Calculated properties

[r2SCAN] Zr4CNS2 in P-3m1: average volume per atom = 15.2 Å3/atom